Within r2SCAN, NbRuAu (space group Cmcm) is found to have a mean Bader charge (Nb) of 1.27 e, a mean Bader charge (Ru) of -0.80 e and a mean Bader charge (Au) of -0.47 e.